Calculated properties

We ran transition-state theory on rev-vdW-DF2//r2SCAN+rVV10 on the reaction CoCp2 → C10H9Co* + H* (by C-H scission; CoCp2 = bis(cyclopentadienyl)cobalt) at a full inhibitor layer of acetylacetone (enol) (bound by Hacac → C5H7O2* + ½ H2; 2.7 per nm²) on Co (0001), bare (1.47 nm² cell, gas at 10 Pa) (remark: not checked against measurements; its electronic state is in doubt; the inhibitors move aside, over an unknown barrier; with estimated vibrations) and found that its log10 of the backward rate constant (s⁻¹) at 250 °C is -2.5.